{"compound": "BiSbTe₃", "space_group": "No. 10", "system": "antimony-site magnesium (Mg_Sb), an ordered alloy", "method": "HSE06 hybrid DFT", "distance between Mg and its nearest neighbor Te in the -1 charge state [Å]": 2.93, "Mg displacement from the ideal lattice site, charge state -1 [Å]": 0.04}